DFT results

According to HSE, Ba2BiI [R-3m] has a calculated smallest direct gap of 1.572 eV and a hole mass (harmonic mean over directions) of 0.556 m_e. At the AM05 level, Pd6GeSi2 [P-6] shows a volume of 14.1 Å³/atom. According to HSE, BaMg2AgGa [I4mm] (lattice fixed to that of BaMg2InGa) has a calculated band gap of 0.00 eV. At the optPBE-vdW level, CaYCuSe3 [Cmcm] shows a mean electron mass of 0.81 m_e. According to GGA-PBEsol, WZn [P2_1/m] has a volume of 14.6 Å³/atom. At the GGA-PBEsol level, RuNi [P4/nmm] shows a resistivity times mean free path, ρλ (in the basal plane) of 3.980 10⁻¹⁶ Ω m² and a resistivity times mean free path, ρλ (along c) of 6.415 10⁻¹⁶ Ω m². According to PET-OMAD-S (machine-learned potential), ordered Ga0.5Al0.5P [C2/m] has a volume of 20.5 Å³/atom. At the LAK level, Ba2Pt [R-3m] shows a density of states within about 0.2 eV of the Fermi level of 0.514 states/eV per atom and a mean Fermi velocity of 4.368 10⁵ m/s.